Computed values

Crystal & Space group & Method & Formation energy [eV/atom] \\
\hline
Y3Co2Al7 & R-3m & DFT (r2SCAN) & -0.50 \\
C₁₄H₁₅N₃OS₂ & P-1 & r2SCAN+rVV10 & -0.10 \\
intermetallic SrAl₂Sn₂ & I4/mmm & DFT (r2SCAN) & -0.24 \\
strontium iron nitride (Sr₃FeN₃) & Cmcm & DFT (r2SCAN) & -0.75 \\